First-principles data

| compound | case | functional | remark | result |
|---|---|---|---|---|
| bare Ir(111) | band of the skeletal bend at N bonded to two C and two Ir (mixed with the rock of CH3 bonded to N; the higher in wavenumber of 2 such; one mode per cell) at the reacting site after the step SiMe3* → SiMe2* + Me* (earlier: SiMe3(NMe2) dissociates at its bond to NMe2), 1.0 nm² cell | r2SCAN+rVV10 | not checked against measurements; the product may have lower forms | infrared intensity (per cell, field normal to the surface) 0.0 km/mol |
| Al(acac)(CH3) adsorbed on Al/Cu-terminated θ-CuAl2(101) | acac: acetylacetonate | rev-vdW-DF2 | - | net Bader charge on the adsorbate -1.00 e; work function change on adsorption (one adsorbate per 1.41 nm²) -0.47 eV; highest harmonic wavenumber of the adsorbate 3061 cm-1 |
| α-cristobalite SiO2(101) with a single-silanol density of 4.9 nm⁻² | band of the O-H stretch of hydrogen-bonded OH bonded to Si (mixed with the antisymmetric C-H stretch of CH3 bonded to N; C-H stretch of CH3 bonded to N; the lower in wavenumber of 2 such; one mode per cell) at the reacting site before the step O-Mo(NMe2)3* → O-MoH(NMe2)2* + MeN=CH2 (earlier: Mo(NMe2)4 binds at O-H and loses NMe2 as HNMe2), computational cell 1.6 nm² in area | r2SCAN+rVV10 | not checked against measurements | infrared intensity (per cell, field normal to the surface) 350 km/mol |
| amorphous Ga-Zn mixed oxide with a molar Ga-to-Zn ratio of 1:2 | O atom (bonded to 2 Ga and 2 Zn; 2.85 Å from the defect) at an O vacancy holding two H (charge +2; as one H on metal and a hydroxyl; the missing O was bonded to 2 Ga and 1 Zn; nearest metals Ga at 1.9 Å, Ga at 1.9 Å, Ga at 2.9 Å, Zn at 3.0 Å and Zn at 3.3 Å) | r2SCAN | not checked against measurements; a learned potential made the glass; without the cell's charged background, about 0.2 eV higher per unit of positive charge; with the core hole its sign may differ | initial-state O 1s binding-energy shift (relative to its element's mean in the defect-free film) 0.59 eV; initial-state O 1s binding-energy shift (relative to the same atom without the defect) 0.52 eV |
| amorphous InGaZnO4 capped with amorphous Al2O3 | O atom (bonded to 3 Al at 1.77 to 1.82 Å; 1.4 Å into the amorphous Al2O3 from the interface) in a stack | r2SCAN ΔSCF on HSE06 geometries | atoms' shifts narrowly missed their lab check; one small model of the interface | core-level O 1s binding-energy shift (relative to the mean line inside the amorphous Al2O3) 0.76 eV |
| non-crystalline In–Ga–Zn oxide with [In]:[Ga]:[Zn] = 1:3:6 | Zn atom (bonded to 4 O; 3.14 Å from the defect) at interstitial H (charge -1; as a hydroxyl; nearest metals Ga at 2.5 Å, Zn at 2.5 Å, In at 3.0 Å, In at 3.0 Å and Ga at 3.0 Å) | LAK on r2SCAN geometries | such values missed their lab check; a learned potential made the glass; it may ionize in a larger cell; metals trap two of the electrons, and in HSE06 such forms are almost never as stable as charge +1 | quadrupole coupling C_Q of ⁶⁷Zn 13.0 MHz |
| Y3Al5O12 garnet | Au_i center | HSE06 | a lower state may be missing; this method missed its lab check | highest stable charge 3 e; lowest stable charge -1 e |
| SiH3N(CH3)2 adsorbate on the CoSi(100) slab with mixed Co–Si termination and a pre-existing adlayer of 3.4 CH2CHCH2 units per nm² | slab area 1.17 × 10⁻¹⁴ cm² per cell | rev-vdW-DF2 | this method missed its lab check on clean surfaces; an adsorbed state may be short-lived; it may split as it lands | adsorption energy (negative if bound) -0.84 eV; change in adsorption energy from the clean surface (positive if weaker) 1.21 eV |
| bixbyite In2O3 | Cd_In center, on In bonded to 6 O at 2.19 Å on average, magnetization 2 μB per cell at charge +1 and 1 μB per cell at charge 0 | HSE06 | the same atoms are lower as another defect; such energies were too low in their lab check | vertical emission energy if radiative (electron capture at charge +1) 1.45 eV |
| B3-type AlN with cation-site occupancies of 12.5% B and 12.5% Gd | zero stress, one Al36B6Gd6N48 special quasirandom structure (SQS) | PBEsol | not checked against measurements | lattice constant a 4.421 Å |
| unsupported 6-cation-layer ZrO2 (100) slab cleaved from the centrosymmetric orthorhombic Pbcn phase | indexing cell 5.0 Å × 5.6 Å × 5.2 Å, HF uptake of 1 per 29 Å² per side | r2SCAN+rVV10 | not checked against measurements | energy of the crystal that it was cut from relative to the bulk monoclinic (P21/c) phase 142.5 meV per cation |
| 4H-SiC | Ru_i center, N↑ − N↓ equivalent to 1 μB at q = +1 and 0 μB at q = 0, higher-lying local minimum at q = 0 | r2SCAN + one-dimensional multiphonon theory with HSE06 coupling | one charge is never the lowest (negative U); a lower electronic state was found; the carrier changes its orbital on the way; such values missed their lab check badly, and real capture can be far faster | direct multiphonon capture cross-section at 300 K (hole capture at charge 0) 1.7e-22 cm² |